Calculated properties

compound, symmetry, theory, remark, heat of formation [eV atom⁻¹], lab value
Y2AgAuTe (yttrium silver gold telluride), "P-6m2, #187", DFT (r2SCAN), -, -0.9, -
CdMg3O4, Cmmm, vdW-DF-cx, -, -2.4, -
intermetallic TaMoRhPt, "Pmmm, #47", WC, -, -0.5, -
intermetallic NiAl2, "Fm-3m, #225", DFT (PBEsol), -, -0.4, -
intermetallic Au2In3Sn, "R3m, #160", TPSS, doubtful: it includes the strain energy of another functional's geometry, -0.2, -
ordered Ga1.5Al0.5NSb, "P3m1, #156", DFT (r2SCAN), -, -0.3, -
chalcopyrite AgGaS2, -, DFT (PBEsol), -, -0.5, "formation enthalpy = -302.8 kJ/mol, or -0.7846 eV/atom (298 K, EMF)"
VIrSi (vanadium iridium silicide), "F-43m, #216", DFT-LDA, -, -0.6, -
SrCdSn2P4 (strontium cadmium tin phosphide), "I-4, #82", r2SCAN+D3(BJ)-ATM, -, -0.3, -
intermetallic MoRu2Ag, "P4/mmm, #123", MS-B86bl, doubtful: it includes the strain energy of another functional's geometry, 0.3, -
Ti4RuAlN2 (titanium ruthenium aluminum nitride), "P-6m2, #187", DFT (r2SCAN), -, -1.2, -
Co2VSi3 (cobalt vanadium silicide), "P-4m2, #115", hybrid DFT (HSE06), -, -0.3, -
SrMg6InGa, P4mm, PET-OMat-S (machine-learned potential), -, -0.2, -
Ge3S2Se4, "P3m1, #156", DFT-LDA, doubtful: it includes the strain energy of another functional's geometry, -0.2, -
InGaAlBSb4, "P222, #16", SCAN+rVV10, doubtful: it includes the strain energy of another functional's geometry, 0.1, -
SnP (tin phosphide), "R3m, #160", r2SCAN-L, doubtful: it includes the strain energy of another functional's geometry, 0.0, -